The reaction O-H* + HfCl4 → O-HfCl3* + HCl at a full inhibitor layer of butyl(dimethylamino)dimethylsilane (bound by SiMe2(nBu)(NMe2) + H* → SiC6H15* + C2H7N; 2.5 per nm²) on amorphous HfO2 surface with an OH density of 6.7 nm⁻² (1.19 nm² slab cell, gas phase at 10 Pa) was studied in transition-state theory on HSE06-D3(BJ)//r²SCAN+rVV10 (remark: not checked against measurements; from a constrained structure, not a true saddle; one patch of a glass that a learned potential made; other bonds change too; the separated products may be too high; the top may be a constrained point on the way into the layer; with estimated vibrations), where its log10 of the site-normalised net rate (s⁻¹) at 150 °C, parallel reactions not considered equals -10.8, its log10 of the site-normalised net rate (s⁻¹) at 250 °C, parallel reactions not considered equals -9.1 and its log10 of the site-normalised net rate (s⁻¹) at 350 °C, parallel reactions not considered equals -7.9.